Si–amorphous Sc0.7Nb0.3O1.8 interface | r2SCAN with hybrid band edges (remark: a learned potential made the glass; this method failed its lab check) | CBO (Sc0.7Nb0.3O1.8 relative to Si): 0.415 eV
CuAu(101) on top of orthorhombic perovskite-type LaInO3(010) | r2SCAN+rVV10 with HSE06 band edges | Schottky barrier Φ_n: 2.34 eV
ZrSiTe/Bi2Te3 monolayer | r2SCAN+rVV10 with HSE06 band edges (remark: this method failed a lab check: a barrier's change between two contacts, against spectra) | Schottky barrier Φ_n: -0.249 eV | Schottky barrier Φ_p: 0.687 eV
monoclinic BiSe2(10-1) with an orthorhombic Fe3Al2Si4(001) overlayer | r2SCAN+rVV10 with HSE06 band edges (remark: this method failed a lab check: a barrier's change between two metals on one substrate) | Schottky barrier Φ_n: 0.68 eV | Schottky barrier Φ_p: 0.02 eV
tetragonal BiOCl(001) with a hexagonal Zr(0001) overlayer | r2SCAN+rVV10 with HSE06 band edges (remark: this method failed a lab check: a barrier's change between two metals on one substrate) | Schottky barrier Φ_n: 1.40 eV
Ag(001) on top of berlinite-type AlPO4(10−12) | r2SCAN+rVV10 with HSE06 band edges | Schottky barrier Φ_n: 3.03 eV
graphite/Bi2Te3 monolayer | r2SCAN+rVV10 with HSE06 band edges (remark: this method failed a lab check: a barrier's change between two contacts, against spectra) | Schottky barrier Φ_n: -0.578 eV | Schottky barrier Φ_p: 1.016 eV
WSe2 monolayer–amorphous Nb0.9Zr0.1O2.45 interface | r2SCAN with hybrid band edges (remark: a learned potential made the glass; this method failed its lab check) | CBO (Nb0.9Zr0.1O2.45 relative to WSe2): -0.62 eV
Ru(11-20)/BiOI monolayer | r2SCAN+rVV10 with HSE06 band edges (remark: this method failed a lab check: a barrier's change between two contacts, against spectra) | Schottky barrier Φ_n: -0.616 eV
amorphous Ti0.7Ta0.3O2.15 on GaN | r2SCAN with hybrid band edges (remark: a learned potential made the glass; this method failed a lab check: barrier for electrons) | CBO (Ti0.7Ta0.3O2.15 relative to GaN): 0.794 eV
Ga(010) on top of lithium niobate-type LiTaO3(11−20) | r2SCAN+rVV10 with HSE06 band edges | Schottky barrier Φ_n: 0.97 eV
Lu5Si3 on ZnO(000-1) | r2SCAN with HSE06 band edges (remark: this method failed its lab check) | Schottky barrier Φ_n: -0.24 eV
interface between MoN and Ga2AsSb(110) | r2SCAN with HSE06 band edges (remark: this method failed a lab check: a barrier's change between two contacts on one III–V crystal; this method failed a lab check: a barrier's change between two nitrides or other such compounds on Si or Ge) | Schottky barrier Φ_n: -0.11 eV | Schottky barrier Φ_p: 0.52 eV
monolayer PbI2 on Co(0001) | r2SCAN+rVV10 with HSE06 band edges (remark: the sheet didn't stay whole; this method failed a lab check: a barrier's change between two contacts, against spectra) | Schottky barrier Φ_n: 0.452 eV
W(110) on top of orthorhombic perovskite-type YAlO3(010) | r2SCAN+rVV10 with HSE06 band edges | Schottky barrier Φ_n: 3.60 eV
interface between W and AlSb(001) | r2SCAN with HSE06 band edges (remark: this method failed a lab check: a barrier's change between two contacts on one III–V crystal; this method failed a lab check: a barrier's change between two nitrides or other such compounds on Si or Ge) | Schottky barrier Φ_n: 0.89 eV | Schottky barrier Φ_p: 0.68 eV
interface between ZrPt3 and CdZnTe2(001) | r2SCAN with HSE06 band edges (remark: this method failed its lab check) | Schottky barrier Φ_n: 0.91 eV | Schottky barrier Φ_p: 0.57 eV
orthorhombic Bi2GeO5(100) with a L12 VRh3(100) overlayer | r2SCAN+rVV10 with HSE06 band edges (remark: this method failed a lab check: a barrier's change between two metals on one substrate) | Schottky barrier Φ_n: 0.65 eV
rhombohedral Ge4As2Te7(0001) with an orthorhombic HfSi(001) overlayer | r2SCAN+rVV10 with HSE06 band edges (remark: this method failed a lab check: a barrier's change between two metals on one substrate) | Schottky barrier Φ_n: 0.07 eV
Nb2Se3 on SiGe(001) | r2SCAN with HSE06 band edges (remark: this method failed its lab check) | Schottky barrier Φ_n: 0.56 eV | Schottky barrier Φ_p: 0.48 eV
monolayer BiOI on Ga(010) | r2SCAN+rVV10 with HSE06 band edges (remark: this method failed a lab check: a barrier's change between two contacts, against spectra) | Schottky barrier Φ_n: -0.366 eV
Pd(111) on LiTaO3(11−20) (lithium niobate structure) | r2SCAN+rVV10 with HSE06 band edges | Schottky barrier Φ_n: 1.91 eV
interface between W and Cd2SeTe(001) | r2SCAN with HSE06 band edges (remark: this method failed a lab check: a barrier's change between two contacts on one III–V crystal; this method failed a lab check: a barrier's change between two nitrides or other such compounds on Si or Ge) | Schottky barrier Φ_n: 0.40 eV
sillenite-type Bi12GeO20(100) with a rock-salt NbN(100) overlayer | r2SCAN+rVV10 with HSE06 band edges (remark: this method failed a lab check: a barrier's change between two metals on one substrate) | Schottky barrier Φ_n: 0.68 eV